{"compound": "ScPdNiGa(110) surface", "space_group": "F-43m", "system": "6.5 Å thick film", "method": "PBEsol", "vacuum work function [eV]": 4.11}
{"compound": "Cs2TlVSe4(100) surface", "space_group": "I-42m", "system": "12.7 Å thick film", "method": "optPBE-vdW", "calculated minimum direct band gap [eV]": 1.360}